First-principles data

When an O vacancy holding one H in amorphous Ga-Zn oxide (Ga:Zn = 1:2) is calculated with r2SCAN (remark: a learned potential made the glass; not checked against measurements; the RPA puts such levels lower in energy; some of its traps are shallow in r2SCAN, and may ionise in a larger cell), the std. dev. of the charge-state transition level ε(+1/-1) over sites is 0.20 eV and the standard deviation among sites of the charge-state transition level (+1/-1), after any energetically downhill hop in either charge state is 0.28 eV.
We ran r2SCAN+rVV10 on the etch step *OH + *OH → *O + H2O(g) (H2O forming from OH and a neighbouring OH; once the site has reacted with 2 HBr) on bare SrO-terminated tetragonal SrTiO3(001) (1.21 nm² slab cell) (remark: the initial surface may have a lower form; the saddle covers only a later part of the step) and found that its change in zero-point energy from initial state to transition state is -0.10 eV.
When Pca2₁ HfO2 with 3.12% V on cation sites and 1.56% N on anion sites (zero stress, single Hf31VO63N SQS, homogeneous polarization switching via Pbcm, O ions crossing the cation planes) is calculated with LDA (remark: not checked against measurements), the switching barrier E_b is 156.6 meV per formula unit, the ΔE(reversed − initial), same dopant site occupancy is 0.1 meV per formula unit and the spontaneous polarization P_s (half the switched charge along c) is 67.7 μC/cm².
When an Y_Hf + V_O complex at the (100)-plane 180° domain wall in Pca2₁ orthorhombic Hf0.5Zr0.5O2 (polar layers in register with no change of tetragonal pattern, alternating cation planes normal to c, complex with q = +1 at (0, 0, 0) and (0.25, -0.25, -0.25) referred to the non-polar parent cell, O site in 3-fold coordination, domain boundary area of 51 Å² per complex) is calculated with HSE06 on r2SCAN+rVV10 geometries (remark: not checked against measurements; uncorrected for its images' field, which can attract the wall), the magnitude of the defect energy difference between the two domains is 0.186 eV.
When a pair made of an O antisite on the N site and a N vacancy in sinoite (disilicon dinitride oxide) (charge -1, spin 1/2, about C1 symmetry, nucleus: N with 3 Si at 1.71 to 1.80 Å, 3.77 Å from the atom with the most spin) is calculated with HSE06, the smallest-magnitude principal value of the ¹⁴N hyperfine tensor is 29.9 MHz, the principal component of A(¹⁴N) with the second-largest magnitude is 30.2 MHz, the ¹⁴N hyperfine A-tensor eigenvalue with the largest absolute value is 35.9 MHz and the part of the ¹⁴N hyperfine constant a_iso due to core-electron spin polarization is -1.21 MHz.
When Ga on the Al site in sapphire (aluminum(III) oxide) (net spin moment: 1 μB for charge +1, 0 μB for charge 0) is calculated with DD-r2SCAN (remark: such values missed their lab check), the vertical optical emission energy, conduction band to defect, charge +1 before capture is 7.20 eV and the vertical photoionisation energy for hole release from charge state +1 is 2.95 eV.
We ran unimolecular rate theory on ωB97M(2)//PBE0-D3(BJ) on gaseous CF3CHO (10 Pa in a N2 background of 100 Pa) (remark: the same calculation in ωB97M-V missed its lab check on main-group rates; faster routes may be missing) and found that its log k upper limit (base 10, k in s⁻¹) for total one-step unimolecular decomposition at 100 °C is -29.9, its log k upper limit (base 10, k in s⁻¹) for total one-step unimolecular decomposition at 200 °C is -20.1, its log k upper limit (base 10, k in s⁻¹) for total one-step unimolecular decomposition at 300 °C is -13.8, its log k upper limit (base 10, k in s⁻¹) for total one-step unimolecular decomposition at 400 °C is -9.5 and its minimum possible temperature for the overall single-step unimolecular decomposition rate to reach 0.01 s⁻¹ is 715 °C.
When SiH3Cl_ad → SiH3_ad + Cl_ad on RhSi(011) (MnP-type, Si-terminated, axes b < a < c) is calculated with RPBE//rev-vdW-DF2 (remark: not checked against measurements), the reaction energy with each species adsorbed separately is -1.08 eV.